First-principles data

At the GGA-PBE level, the (0001) surface of WMo3 (R-3m) (3.7 Å film) shows a work function of 4.09 eV. At the GGA-PBE level, Mn replacing Fe (site 1 of 2) in Fe₂NiB₃ (iron nickel boride) (Cmcm) (12.5% Mn) shows a density of states within about 0.4 eV of the Fermi level of 0.585 states/eV per atom, a spin polarisation near the Fermi level of -27.59 %, a net spin moment of the cell of 8.842 μB and a largest spin moment on one atom of 1.385 μB. According to GGA-PBEsol, Ge replacing As (7-fold site) in zirconium diarsenide (Pnma) (6.25% Ge) has a density of states within about 0.4 eV of the Fermi level of 0.228 states/eV per atom. Measurements on undoped Zn2SiO4 (willemite, R-3) find a band gap of 5.4 eV. At the HSE06@PBE level, Ag replacing Zn in zinc orthosilicate (I4̄2d) (1 in 8) shows a calculated widest gap near the Fermi level of 2.275 eV, a calculated gap between filled and empty levels of 1.448 eV, a net spin moment of the cell of 1 μB and a largest spin moment on one atom of 0.393 μB. According to PBE+D3(BJ), a neutral missing Se atom (site 1 of 2) in Pt₃S₂Se₄ (P3̄m1) (36-atom cell) (remark: doubtful: the average over energy may be far from the value at the Fermi level itself, and can even change the other way) has a density of states within about 0.4 eV of the Fermi level of 0.246 states/eV per atom. According to PBE+D3(BJ), a nanosheet of InGaS₂ (indium gallium sulfide) (R3m) (1 layer) (remark: doubtful) has an electron affinity of 4.28 eV. According to GGA-PBE, a neutral missing Pt atom in OsPtO₄ (osmium platinum oxide) (Cmmm) (24-atom cell) has a mean outward shift of the defect site's first shell of neighbours of 0.142 Å and a largest shift of a host atom of 0.172 Å. At the DFT-LDA level, a neutral V vacancy in CrVSe2Te2 (P-6m2) (24-atom cell) (remark: doubtful) shows a density of states within about 0.4 eV of the Fermi level of 0.583 states/eV per atom. At the r2SCAN meta-GGA level, BrCl₃Cs₃I₂Rb₃ (Cmm2) (remark: doubtful: it includes the strain energy of another functional's geometry) shows a formation energy of -2.06 eV/atom. According to r2SCAN meta-GGA, MgCdO2 (P4/mmm) has a volume of 11.6 Å³/atom. At the revPBE level, α-gallia(0001) surface (R3̄c) (4.5 Å film) (remark: doubtful: it includes the strain energy of another functional's geometry) shows a surface energy of 1.19 J/m2. When TiBe3 (R-3m) is measured, the density is 3.008 g/cm³ (X-ray density). According to GGA-PBE, TiBe₃ intermetallic (Immm) has a density of 2.940 g/cm³, a mean distance to the nearest neighbour of 2.229 Å, a lattice constant a of 2.333 Å, a lattice constant b of 4.262 Å, a lattice constant c of 8.510 Å and a mean distance from Be to its 12 nearest neighbours of 2.488 Å.